Simulation summary

- Ag3AuIn4O8 (R-3m): GGA-PBEsol elastic Debye temperature θD 283.0 K
- Ti₃AgAl₄ (P2/m, monoclinic), neutral Al vacancy defect (VAl) (next to 2 Ag, 4 Al and 6 Ti), 32-atom host supercell: HSE06 hybrid DFT density of states N(E) averaged over approximately EF ± 0.4 eV 0.540 states/eV per atom
- Ba₄BiI₅(100) surface (Immm, orthorhombic), 5.2 Å thick layer: HSE06 hybrid DFT theoretical band gap 2.0 eV
- La₂Rh₄ZnGa₃ (P4̄m2, tetragonal), neutral Ga vacancy defect (VGa) (5-fold site), 30-site supercell, all Δμ = 0 relative to the elemental phases: r2SCAN+rVV10+SOC (remark: doubtful: it includes the strain energy of another functional's geometry) defect formation energy 2.7 eV
- La8CuSn2 (P-1): BEEF-vdW density of states N(E) averaged over approximately EF ± 0.4 eV 1.267 states/eV per atom
- cadmium selenide (Fm3̄m, cubic): HISS theoretical largest gap near EF 0.664 eV, theoretical occupied-unoccupied gap 0.664 eV [experiment: CdSe (hexagonal, P63mc): band gap = 1.74 eV]
- MgPSe3, sheet: DFT-LDA theoretical largest gap near EF 1.908 eV, theoretical occupied-unoccupied gap 1.908 eV
- Cd₅HgTe₆ (R3, rhombohedral), neutral Cd vacancy defect (VCd) (site 1 of 3), 24-site supercell, all Δμ = 0 relative to the elemental phases: MACE-MPA-0 (machine-learned potential) defect formation energy 1.8 eV